First-principles data

Task: estimate the HSE06+D3(BJ) result for HfTeH2 in R-3m.
Answer: conduction-band effective mass 0.34 m₀

Q: What does r2SCAN meta-GGA give for La2ZnSiO6 in R-3?
A: The conduction-band effective mass is 1.28 m₀.

Q: What does r2SCAN meta-GGA give for TiAuIn intermetallic in F-43m?
A: The conduction-band effective mass is 0.67 m₀.

Task: estimate the HSE06 hybrid DFT result for TiCdAg2S2Se2 in Fmm2.
Answer: conduction-band effective mass 0.90 m₀

Task: estimate the MS-B86bl result for sodium magnesium copper selenide (NaMgCuSe2) in P2/c.
Answer: conduction-band effective mass 0.36 m₀

Task: estimate the HSE06 hybrid DFT result for magnesium gold tin telluride (MgAu2SnTe4) in I-4.
Answer: conduction-band effective mass 0.04 m₀

Task: estimate the r2SCAN meta-GGA result for magnesium aluminum hafnium oxide (MgAl2HfO6) in R3.
Answer: conduction-band effective mass 0.84 m₀

Task: estimate the optB88-vdW result for ZnLiNaGeSe4 in Pc.
Answer: conduction-band effective mass 0.27 m₀

Q: What does DFT (PBEsol) give for CaCdSn3O8 in Cm?
A: The conduction-band effective mass is 0.28 m₀.

Task: estimate the r2SCAN meta-GGA result for MgRb2SiTe4 in I-42m.
Answer: conduction-band effective mass 0.45 m₀

Q: What does r2SCAN+D3(BJ)-ATM give for W2GaAlLu2O12 in P-3?
A: The conduction-band effective mass is 1.24 m₀.

Q: What does r2SCAN meta-GGA give for rubidium vanadium fluoride (RbVF6) in R-3m (remark: doubtful)?
A: The conduction-band effective mass is 6.98 m₀.